DFT results

| Compound | Theory | Remark | Γ_hop per path for step descent at 25 °C [s⁻¹] | Γ_hop per path for step descent at 100 °C [s⁻¹] | Γ_hop per path for step descent at 250 °C [s⁻¹] | Γ_hop per path for step descent at 400 °C [s⁻¹] |
|---|---|---|---|---|---|---|
| isolated Al adatom on Re(0001) at an A step (square microfacet) | transition-state theory on RPBE with r²SCAN+rVV10's prefactor | the same calculation in r2SCAN+rVV10 missed its lab check on barriers | 2.3e+07 | 2.5e+08 | 3.9e+09 | 1.8e+10 |
| Au/Rh(111) (single adatom, B step, triangular microfacet) | transition-state theory on RPBE with PBEsol's prefactor | the same calculation in r2SCAN+rVV10 missed its lab check on barriers | 6.7e+06 | 7.6e+07 | 1.2e+09 | 5.7e+09 |